TaN in P-6m2, dissolved Fe, rich limits set by the pure elements or spontaneous vacancies, ignoring other compounds
functional: RPBE on r2SCAN geometries
remark: not checked against measurements; this route is in doubt
equilibrium activation energy for diffusion by the interstitial mechanism, relative to its most stable site (Ta-rich limit): 7.85 eV
equilibrium activation energy for diffusion by the interstitial mechanism, relative to its most stable site (N-rich limit): 9.74 eV

hexagonal ZrB$_{2}$ (zirconium boride) in P6/mmm, #191, Ge in solid solution, chemical-potential range limited by precipitation of the pure elements or by vacancies forming spontaneously, without other compounds as competing phases
functional: r2SCAN
remark: not checked against measurements; may not be converged with the cell's size; this route is in doubt
equilibrium activation energy for diffusion by the interstitial mechanism, relative to its most stable site (Zr-rich limit): 11.81 eV
equilibrium activation energy for diffusion by the interstitial mechanism, relative to its most stable site (B-rich limit): 10.21 eV

V2N in P-31m, dissolved Li, rich limits set by the pure elements or spontaneous vacancies, ignoring other compounds
functional: r2SCAN
remark: not checked against measurements
equilibrium activation energy for diffusion by the interstitial mechanism, relative to its most stable site (V-rich limit): 3.59 eV
equilibrium activation energy for diffusion by the interstitial mechanism, relative to its most stable site (N-rich limit): 5.24 eV